Simulation summary

(101) surface of α-cristobalite SiO2 with a single-silanol density of 4.9 nm⁻², etch step (*O)3HfF + HCl(g) → (*O)2HfClF···*OH (HCl adding across the Hf-O back bond; Hf in place of the reacting Si atom), computational cell spanning 1.63 nm² in the surface plane
functional: transition-state theory on RPBE//r²SCAN+rVV10
remark: r2SCAN+rVV10 missed its lab check on barriers
log10 of the reaction rate per free site in s⁻¹ from the gas phase at 1 Torr and 25 °C: -2.5
log10 of the reaction rate per free site in s⁻¹ from the gas phase at 1 Torr and 250 °C: -0.4
log10 of the reaction rate per free site in s⁻¹ from the gas phase at 1 Torr and 600 °C: 0.8

F-terminated Si(111) with one F per top-layer Si atom, etch step (*Si)3Si• + C2F6(g) → (*Si)3SiF + CF3(CF2)(g) (the dangling bond taking F from C2F6), simulation cell with a 1.15 nm² cross-section parallel to the surface
functional: transition-state theory on HSE06-D3(BJ)//r²SCAN+rVV10
remark: this method missed its lab check on barriers; semilocal DFT tends to lower or remove radicals' barriers
log10 of the reaction rate per free site (s⁻¹) from the gas at 1 Torr and 25 °C: -15.9
log10 of the reaction rate per free site (s⁻¹) from the gas at 1 Torr and 250 °C: -8.0
log10 of the reaction rate per free site (s⁻¹) from the gas at 1 Torr and 600 °C: -3.5
log10 of the first-order rate constant in s⁻¹ for reaction of the adsorbed reactant at 25 °C: -7.5
log10 of the first-order rate constant in s⁻¹ for reaction of the adsorbed reactant at 250 °C: 1.4

β-Si3N4(0001) terminated with 6.0 NH2 and 6.0 NH groups per nm², reaction N-AlCl2* + NH3 → N-AlCl(NH2)* + HCl (co-reactant's ligand exchange; following N-H* + AlCl3 → N-AlCl2* + HCl; the grafted Al is bonded to one N and two NH2 of the surface), cell cross-section 1.50 nm² parallel to the surface
functional: transition-state theory on RPBE//r²SCAN+rVV10
remark: r2SCAN+rVV10 missed its lab check on barriers; the products lie above the transition state
log10 of the reaction rate per free site in s⁻¹ from the gas at 1 Torr and 100 °C: -9.8
log10 of the reaction rate per free site in s⁻¹ from the gas at 1 Torr and 200 °C: -7.2
log10 of the reaction rate per free site in s⁻¹ from the gas at 1 Torr and 300 °C: -5.5
log10 of the reaction rate per free site in s⁻¹ from the gas at 1 Torr and 400 °C: -4.3

otherwise hydrogen-terminated silicon (001)-(2×1) with one carbon atom in the nearest equivalent top site not bonded to the reaction site, reaction Si2H6(g) → SiH3* + SiH3* (dissociative adsorption) at the two atoms of one dimer (bare Si and bare Si), cell cross-section 2.36 nm² parallel to the surface
functional: transition-state theory on HSE06-D3(BJ)//r²SCAN+rVV10
remark: r2SCAN+rVV10 missed its lab check on barriers
log10 of the reaction rate per free site in s⁻¹ from the gas at 1 Torr and 400 °C: 2.6
log10 of the reaction rate per free site in s⁻¹ from the gas at 1 Torr and 600 °C: 2.5
log10 of the reaction rate per free site in s⁻¹ from the gas at 1 Torr and 800 °C: 2.4
log10 of the reaction rate per free site in s⁻¹ from the gas at 1 Torr and 1000 °C: 2.3
log₁₀ of the first-order rate constant for reaction from the adsorbed state, in s⁻¹, at 400 °C: 9.5
log₁₀ of the first-order rate constant for reaction from the adsorbed state, in s⁻¹, at 600 °C: 10.1

clean Ge(001)-2×1, reaction PH3(g) → PH2* + H* (dissociative adsorption) at the two atoms of one dimer (bare Ge and bare Ge), 2.56 nm² cell
functional: transition-state theory on rev-vdW-DF2//r²SCAN+rVV10
remark: r2SCAN+rVV10 missed its lab check on barriers
log10 of the reaction rate per free site in s⁻¹ from the gas at 1 Torr and 300 °C: 1.5
log10 of the reaction rate per free site in s⁻¹ from the gas at 1 Torr and 400 °C: 1.6
log10 of the reaction rate per free site in s⁻¹ from the gas at 1 Torr and 500 °C: 1.7
log₁₀ of the first-order rate constant for reaction from the adsorbed state, in s⁻¹, at 300 °C: 5.3
log₁₀ of the first-order rate constant for reaction from the adsorbed state, in s⁻¹, at 400 °C: 6.3
log₁₀ of the first-order rate constant for reaction from the adsorbed state, in s⁻¹, at 500 °C: 7.1

otherwise H-covered Si(110), reaction Ge2H6(g) → GeH3* + GeH3* (dissociative adsorption; GeH3 goes to the Si atom and GeH3 to the Ge atom) at two bonded surface atoms (bare Si and bare Ge), 1.25 nm² cell
functional: transition-state theory on HSE06-D3(BJ)//r²SCAN+rVV10
remark: r2SCAN+rVV10 missed its lab check on barriers
log10 of the reaction rate per free site in s⁻¹ from the gas at 1 Torr and 400 °C: 2.1
log10 of the reaction rate per free site in s⁻¹ from the gas at 1 Torr and 600 °C: 2.0
log10 of the reaction rate per free site in s⁻¹ from the gas at 1 Torr and 800 °C: 2.0
log10 of the reaction rate per free site in s⁻¹ from the gas at 1 Torr and 1000 °C: 2.0
log₁₀ of the first-order rate constant for reaction from the adsorbed state, in s⁻¹, at 400 °C: 8.7
log₁₀ of the first-order rate constant for reaction from the adsorbed state, in s⁻¹, at 600 °C: 9.6